Computed values

According to HSE06 on r2SCAN geometries, an O atom (neighbours Ga at 1.83 Å (which has 4 O), Ga at 1.98 Å (4 O), In at 2.08 Å (6 O); 3.77 Å from the defect) at interstitial H (charge -1; as H on metal; nearest metals Ga at 1.8 Å, In at 1.9 Å, In at 2.7 Å, Ga at 2.9 Å and Ga at 3.4 Å) in amorphous In-Ga mixed oxide with a molar In-to-Ga ratio of 1:2 (remark: such values missed their lab check; a learned potential made the glass; usually not the lowest form at this charge) has a quadrupole coupling C_Q of ¹⁷O of 5.66 MHz and a field-gradient asymmetry η of 0.72.
At the optB88-vdW//rev-vdW-DF2 level, the reaction Al(Me-amd)(CH3)* → Al(Me-amd)* + CH3* on Rh(111) (Me-amd: N,N'-dimethylacetamidinate) (remark: this method puts whole depositions too far uphill) shows a reaction energy (each species adsorbed separately) of 0.44 eV.
According to DD-r2SCAN, the (V_{C}–H_{i}) defect complex in 4H-SiC (most stable geometry for each charge state) (remark: not checked against measurements) has a transition level above valence band (+3/+1) of 0.95 eV, a pressure coefficient of the transition level's height above the valence band (+3/+1) of -6 meV/GPa and a pressure coefficient of the transition level's depth below the conduction band (+3/+1) of 9 meV/GPa.
At the transition-state theory on rev-vdW-DF2//r2SCAN+rVV10 level, pyrrole adsorbed on clean W(110) (surface cell area 1.13 nm², p = 10 Pa) (remark: this method missed its lab check on desorption) shows a log10 of the equilibrium fractional coverage by the intact molecule, ignoring reactions (250 °C) of 0.0.
At the r2SCAN on r2SCAN+rVV10 geometries level, a C atom (bonded to 3 H and N; C-N 1.45 Å; one of 7 alike) of intact adsorbed Hf(NMe2)4 on bare monoclinic ZrO2(-111) (coverage 0.75 per nm²) shows a Bader charge of C (ground state) of 0.37 e, a Bader charge of C (with the core hole, counting its charge) of -0.76 e, an adsorbate's gain of Bader electrons with the core hole (which overstates the charge transfer) of 0.16 and a range of the initial-state C 1s shifts over the like atoms (highest less lowest) of 0.23 eV.
At the DFT-r2SCAN level, an O atom (bonded to 1 In and 3 Zn at 1.95 to 2.22 Å) in amorphous In-Zn mixed oxide with a molar In-to-Zn ratio of 1:5 (defect-free, melt-quenched sample 2) (remark: such values missed their lab check; a learned potential made the glass) shows a quadrupole coupling C_Q of ¹⁷O of 2.15 MHz and a field-gradient asymmetry η of 0.38.
According to LAK on r2SCAN geometries, an O atom (bonded to 2 In and 1 Ga at 1.82 to 2.15 Å) (the lower in coupling of 2 such) in amorphous In-Ga mixed oxide with a molar In-to-Ga ratio of 1:1 (defect-free, melt-quenched sample 1) (remark: such values missed their lab check; a learned potential made the glass) has a quadrupole coupling C_Q of ¹⁷O of 4.57 MHz.
At the DFT-HSE06 level, the (B_{Si}–In_{Si}) defect complex in Si (charge -1, spin 1/2, about C3v symmetry, nucleus: Si with 1 B at 2.04 Å and 3 Si at 2.39 Å, 2.04 Å from the atom with the most spin, mean of 3 alike) (remark: the isotropic part lacks core polarization) shows a principal ²⁹Si hyperfine value (smallest in size) of 15.5 MHz, a principal ²⁹Si hyperfine value (middle in size) of 18.0 MHz and a principal ²⁹Si hyperfine value (largest in size) of 19.0 MHz.
At the ωB97M-V/SMD//B3LYP-D4 level, the second intermediate in the aqueous cleavage of the Si-N bond of Si(NH2)3-NH2 (a cluster model of silicon nitride) by two HF (3 further explicit waters, etchant at 1 mol/L, its parts already together, associative path; at this point: adduct) shows a Si-N Wiberg bond order (bond to the leaving group) of 0.44, an intrinsic atomic orbital charge on the central Si of 1.79 e, an intrinsic atomic orbital charge on the leaving N of -0.79 e and a Si-F Wiberg bond order (new bond) of 0.50.
According to LAK on r2SCAN geometries, a Ga atom (neighbours O at 1.79, 1.89, 1.94, 2.06 and 2.11 Å; nearest metal Ga at 2.97 Å; 2.51 Å from the defect) at interstitial H (charge +1; as a hydroxyl; nearest metals Ga at 2.5 Å, Ga at 2.6 Å, Ga at 2.7 Å, In at 2.8 Å and Zn at 2.8 Å) in amorphous InGaZnO4 (cooled at 270 K/ps) (remark: such values missed their lab check; a learned potential made the glass; the sign means little, as η is near 1) has a quadrupole coupling C_Q of ⁷¹Ga of 16.5 MHz and a field-gradient asymmetry η of 0.89.
At the r2SCAN+rVV10 on r2SCAN geometries level, interstitially incorporated Sn in amorphous SiO2 (energetically preferred site of each cell, arithmetic mean over cells) (remark: not checked against measurements; a learned potential made the glass) shows a transition level above valence band (+2/+1) of 2.48 eV and a transition level above valence band (+1/0) of 3.58 eV.
According to PBE0-D3(BJ)//ωB97X-D3(BJ), the electron-induced heterolytic cleavage SOF3 → SF3⁺ + O⁻ in the gas phase (remark: not checked against measurements) has a thermochemical threshold energy at 0 K of 11.09 eV.
At the DFT-r2SCAN level, the N_O defect in a-In-Ga-Zn-O with a cation ratio of In:Ga:Zn = 2:2:1 (O site, d(Ga–O) = 1.86, 1.92 Å and d(In–O) = 2.17 Å in the defect-free cell) (remark: a learned potential made the glass; not checked against measurements, and a related check on crystals missed; a single hole may be bound too weakly; one site in one model) shows an effective correlation energy U of 0.39 eV.
At the rev-vdW-DF2 level, the reaction CH2C(CH)C(CH2)O* + O* → CH2C(C)C(CH2)O* + OH* on Ru(10-11) shows a C-H distance in the transition state (breaking bond) of 1.40 Å, a H-O distance in the transition state (forming bond) of 1.18 Å, a magnitude of the transition state's imaginary frequency (rigid slab) of 1286 cm-1, a net Bader charge on the adsorbate in the transition state of -1.64 e and a zero-point correction to the forward barrier of -0.14 eV.
According to r2SCAN+rVV10, the reaction Mo(cht)(CO)3 → Mo(cht)(CO)2* + CO (Mo(cht)(CO)3 = tricarbonyl(cycloheptatriene)molybdenum) at a full inhibitor layer of acetic acid (bound by AcOH + NH2* → C2H3O2* + NH3; 4.3 per nm²), less one molecule per cell, on amorphous Si3N4 with surface densities of 4.3 NH2 and 4.3 NH per nm² (lateral cell area: 1.16 nm²) (remark: one patch of a glass that a learned potential made; the slab has a lower form) has a reacting Mo-N distance at the transition state of 2.87 Å and a reacting Mo-C distance at the transition state of 2.89 Å.
According to r2SCAN+rVV10//rev-vdW-DF2, the decomposition of surface-bound NHNH to 2 surface-bound NH fragments on the Cu(111) facet (remark: the same calculation in rev-vdW-DF2 missed its lab check) has an activation barrier from the adsorbed reactant of 0.62 eV and an energy of the transition state relative to the gas-phase reactant of -0.71 eV.
According to r2SCAN+rVV10, the 180° domain wall on (11-20) in wurtzite BN (the armchair inversion boundary, at -4% biaxial strain across the polar axis) (remark: this method missed its lab check) has an expansion across the wall of 2 pm.
At the RPBE + a wind-force scattering model level, the jump of one host Ta atom into a neighboring Ta vacancy in TaSi2 (P6222) (3.24 Å jump with fractional vector 0.5, 0, -0.33) (remark: the same calculation in r2SCAN missed its lab check; its sign is often wrong in transition metals) shows an electron-wind coefficient K, the wind's effective charge times the resistivity (negative if pushed along the electron flow) (current along the jump) of -396 μΩ cm.
According to LAK, tetragonal InBi (P4/nmm) (r2SCAN-optimized geometry) (remark: without dispersion, so weakly bound layers or chains may lie too far apart) has a mean Fermi velocity of 7.61 ×10⁵ m/s.
According to B2GP-PLYP-D3(BJ)//ωB97X-D3(BJ), the gas-phase ion-pair formation e⁻ + In(allyl)3 → In(allyl)2⁺ + allyl⁻ + e⁻ (remark: not checked against measurements) has a thermochemical threshold energy at 0 K of 7.40 eV.
At the rev-vdW-DF2 level, CH3NCH2 adsorbed on Al/Ir-terminated IrAl(110) (remark: this method missed its lab check) shows an adsorption energy (negative if bound) of -1.66 eV and a formation energy (against CH4(g), NH3(g) and H2(g)) of 1.44 eV.
At the r2SCAN+rVV10 level, initially bare Al(111), after adsorbing 4.8 I per nm² (0.83 nm² cell) (remark: from a provisional projection) shows a mean I-Al ICOHP (added I bonded to 1 Al) of -4.62 eV and a mean I-Al bond order ICOBI (added I bonded to 1 Al) of 0.74.
At the r2SCAN with HSE06 band edges level, interstitial H in ferroelectric LiNbO3 (R3c) (in the growth that favours it most, with chemical potentials relative to the elements of -0.71 eV for H) (remark: a lower state may be missing; not checked against measurements) shows a formation energy with Fermi level at valence band top (charge +1) of -2.63 eV, a formation energy with Fermi level at valence band top (charge -1) of 6.27 eV and a formation energy with Fermi level in mid gap of -0.11 eV.
According to r2SCAN on r2SCAN+rVV10 geometries, the adsorbed product of the step O-H* + SiPh(OMe)3 → O-Si(OMe)3* + C6H6 on α-cristobalite SiO2(101) surface with 4.9 single silanol groups per nm² (surface concentration Γ = 0.61 nm⁻²) (remark: the product may have lower forms) has a shift of the vacuum level by the adsorbate (relative to the adsorbate-free surface) of -0.50 eV.